First-principles data

a film of Y<sub>2</sub>BiO<sub>2</sub> (001) on MgB<sub>9</sub>N (0001) was studied in r²SCAN+rVV10 with HSE06 band edges (remark: this method failed a lab check: a barrier's change between two metals on one substrate), where its n-type Schottky barrier height equals 1.04 eV and its p-type Schottky barrier height equals 1.32 eV. Within r²SCAN+rVV10 with HSE06 band edges, the Au (111)/SrF<sub>2</sub> (111) interface is found to have an n-type Schottky barrier height of 4.29 eV. MoSi<sub>2</sub>(110)/Si(001) interface with Al substituted for Si (areal density 1.12 × 10¹⁴ cm⁻²) was studied in DFT (r2SCAN) (remark: an idealized interface; this method failed its lab check), where its electron barrier height equals 0.58 eV and its Schottky barrier height for holes equals 0.20 eV. a film of ZrRuSi on Ge (111) was studied in r²SCAN with HSE06 band edges (remark: this method failed its lab check), where its n-type Schottky barrier height equals 0.50 eV and its p-type Schottky barrier height equals 0.15 eV.